Simulation summary

Fe3Co2PtNi2 (Fmmm) | PET-OMat-S (machine-learned potential) | G_VRH: 83.21 GPa | polycrystalline Young's modulus (Hill): 217.0 GPa | VRH Poisson's ratio: 0.304 | longitudinal sound speed in the polycrystalline material: 5.320 km/s | vt (polycrystal): 2.822 km/s | ΘD (elastic): 411.6 K
ZrHf3S8 (R-3m, no. 166), +1.2% uniaxial strain along [1-100] | HSE06+D3 | conduction-band effective mass: 0.49 mₑ
Cd4PbS3Se2 (C2/m, no. 12) | PET-OMAD-S (machine-learned potential) (remark: without LO-TO splitting) | top zone-centre optical mode: 232 cm⁻¹
Zn3Hg2S2Te3 (R3m, no. 160), +1.5% uniaxial strain along [1-100] | DFT (PBEsol) | E(ε) − E(0): 0.671 meV per atom | uniaxial stress σ (positive in tension): 0.669 GPa
A15 V3Ga (Pm-3n), spins alternating (111) planes | DFT (PBEsol) | cell volume per atom: 13.2 Å3/atom
Co3ScB2 (P6/mmm, no. 191) | DFT (PBEsol) | lowest zone-centre optic mode frequency (negative when imaginary): 163.0 cm⁻¹
Al2In2NP3 (Pmm2, no. 25) | MS1 | cell volume per atom: 20.1 Å3/atom
Zr6CuSn (Pm-3), +1% uniaxial strain along [111] | SevenNet-l3i5 (machine-learned potential) | E(ε) − E(0): 0.292 meV per atom | uniaxial stress σ (positive in tension): 0.436 GPa
IrTiGe (P-6m2, no. 187) | OFR2 | DOS near EF (about ±0.2 eV): 0.671 states/eV per atom | average Fermi velocity: 4.211 10⁵ m/s
Ni2Ru7 (Immm) | PET-OMat-S (machine-learned potential) | compression modulus: 268 GPa
TiZrHf2Si4 (Pm, no. 6) | r2SCAN meta-GGA | distance from zirconium to the closest atom in its first coordination shell: 2.714 Å | longest Zr–X distance (X = first-shell neighbor): 2.890 Å
Mo6Ti7 (R-3m, no. 166), on the lattice of Ti7Cr6 | r2SCAN meta-GGA | DOS near EF (about ±0.4 eV): 0.703 states/eV per atom